First-principles data

barium hexafluorozirconate in No. 67 was studied in r²SCAN, where its formation energy equals -4.2 eV atom⁻¹.
Within PBE, PdPb5Bi4 in No. 87 is found to have a formation energy of 0.0 eV atom⁻¹.
Ti3Cl2 in No. 164 was studied in rev-vdW-DF2, where its formation energy equals -1.0 eV atom⁻¹.
Th4N4Se3 in No. 38 was studied in r²SCAN, where its formation energy equals -2.0 eV atom⁻¹.
U2W2C3 in C2/m was studied in r²SCAN, where its formation energy equals -0.2 eV atom⁻¹.
Within PBE0, Na2CO2(C2O4) in No. 2 is found to have a formation energy of -1.5 eV atom⁻¹.
rubidium niobate in No. 99 was studied in r²SCAN, where its formation energy equals -2.7 eV atom⁻¹.
Pb8FeSi6O21 in No. 15 was studied in r2SCAN+U+rVV10, where its formation energy equals -2.2 eV atom⁻¹.
Within PBE, CsNaFe2O4 in No. 4 is found to have a formation energy of -1.5 eV atom⁻¹.
Na2MnTeO6 in No. 163 was studied in PBE, where its formation energy equals -1.5 eV atom⁻¹.
Within r²SCAN, Cd2AsCl2 in No. 14 is found to have a formation energy of -0.9 eV atom⁻¹.
Within PBE, ZrNi2Se in No. 194 is found to have a formation energy of -0.5 eV atom⁻¹.